DFT results

Compound	Symmetry	System	Functional	Remark	E_surf [J m-2]
(110) Ti4TaRu5 surface	P4/mmm, #123	4.3 Å slab	r2SCAN	-	2.5
(100) Ir2PdSi2 surface	P4/mbm, #127	10.5 Å slab	LDA	doubtful: it includes the strain energy of another functional's geometry	2.5
CoCu2Al	R3m	(11-20) surface, 6.5 Å film	PBEsol	-	1.8
γ-MnO2	C2/m	(001) surface, 19.6 Å film	PBEsol	not the ground state	0.8
(100) La4SnSe3 surface	I4/mmm, #139	15.4 Å slab	r2SCAN+SOC	doubtful: it includes the strain energy of another functional's geometry	0.6
(110) Sr2InSn surface	Fm-3m, #225	5.6 Å slab	HSE06	doubtful: it includes the strain energy of another functional's geometry	0.5
L12 TaCo3	Pm-3m	(311) surface, 4.3 Å film	r2SCAN	doubtful: it includes the strain energy of another functional's geometry	2.8
(101) NbNi2Zn3 surface	P4/mmm, #123	10.9 Å slab	r2SCAN-L	doubtful: it includes the strain energy of another functional's geometry	1.9
(110) Mg2Y3 surface	P4/mmm, #123	10.4 Å slab	PBEsol	-	1.0
(010) Cu2CdSiS3Se surface	Cm, #8	11.6 Å slab	HSE06	-	0.5
Zr2ZnIn	I4/mmm	(100) surface, 10.8 Å film	LDA	doubtful: it includes the strain energy of another functional's geometry	1.7
(11-20) MgSc2N surface	P6_3/mmc, #194	4.8 Å slab	r2SCAN+D3(BJ)-ATM	doubtful: it includes the strain energy of another functional's geometry	1.6
(10-10) Hf2Si surface	P-62m, #189	12.5 Å slab	SevenNet-l3i5 (machine-learned potential)	-	1.7
(10-10) Sr2CaAg6 surface	P6/mmm, #191	14.1 Å slab	SCAN+rVV10	doubtful: it includes the strain energy of another functional's geometry	0.9
(11-20) MgAs2O6 surface	P-31m, #162	4.8 Å slab	SCAN+rVV10	doubtful: it includes the strain energy of another functional's geometry	1.5
(110) GaAlNP surface	Pmc2_1, #26	15.2 Å slab	PBEsol	-	0.8
(100) IrSi surface	P2_1/c, #14	12.6 Å slab	optPBE-vdW	-	1.7
(110) MnCo2Ga3 surface	P4/mmm, #123	3.9 Å slab	PET-OMat-S (machine-learned potential)	-	1.4
(10-10) Na6OTe2 surface	P-3m1, #164	17.6 Å slab	MS0	doubtful: it includes the strain energy of another functional's geometry	0.4
TiIn2	Cmmm	(100) surface, 4.2 Å film	PBEsol	-	1.2
(110) Mg2Pd3Zn surface	P4/mmm, #123	8.4 Å slab	PET-OMat-S (machine-learned potential)	-	1.1
(11-20) PbSnPo2 surface	R-3m, #166	4.6 Å slab	MS0	doubtful: it includes the strain energy of another functional's geometry	0.2
ZrCuGa	F-43m	(110) surface, 8.4 Å film	PET-OMAD-S (machine-learned potential)	-	1.9
(001) B31 NiSi surface	-	5.5 Å slab	HSEsol	doubtful: it includes the strain energy of another functional's geometry	2.1
(001) Ni4Au2Si7 surface	C2/m, #12	22.4 Å slab	PBEsol	-	2.0
(010) Bi3AsSe3 surface	P2_1/m, #11	6.3 Å slab	r2SCAN	-	0.5
(11-20) Mg4PtSi2 surface	R-3m, #166	6.6 Å slab	optB88-vdW	doubtful: it includes the strain energy of another functional's geometry	1.1
(10-10) NiAs-type NiPo surface	-	14.4 Å slab	HSE06	doubtful: it includes the strain energy of another functional's geometry	0.5
(110) Sr4ZnIn3 surface	P4/mmm, #123	5.6 Å slab	SOGGA	doubtful: it includes the strain energy of another functional's geometry	0.6
(110) TiPtO4 surface	I4_1md, #109	13.8 Å slab	PBEsol	-	1.5
(11-20) ZrAuGa surface	P-6m2, #187	6.5 Å slab	optB88-vdW	doubtful: it includes the strain energy of another functional's geometry	1.7
(100) GaAl2N3 surface	C2/m, #12	12.3 Å slab	r2SCAN	-	1.3